Ba2TiSbS6 (P-3m1) / LDA / computed bandgap 0.00 eV
ordered KTa0.5Nb0.5O3 (P4mm), ε_[100] = +0.75%, uniaxial / HSE06@PBE / computed bandgap 3.45 eV; vs experiment: unstrained KTa0.5Nb0.5O3 (alloy): band gap 3.6 eV
PbCaZr2O6 (P4/mmm) / revPBE / computed bandgap 2.97 eV
ordered Sn0.25Si0.75O2 (Cmmm) / HSE06@PBE / computed bandgap 5.50 eV